Task: estimate the MN15-L result for Zr3Pd3Al2Ga [Amm2, No. 38].
Answer: N(E) within ~0.2 eV of EF 0.488 states/eV per atom

Q: What does vdW-DF-cx give for C5H10CdN4O4S2 [P212121, No. 19] (at 6 GPa)?
A: The calculated lowest direct band-gap energy E_dir is 3.864 eV.

Q: What does DFT-r2SCAN give for Ti3Rh6Fe2Co [C2/m, No. 12]?
A: The magnetic moment is 0.85 Bohr magnetons per atom.

Q: What does HSE06+D3 give for C2N2Te2 [P212121, No. 19]?
A: The mean atomic volume is 25.0 Å³/atom.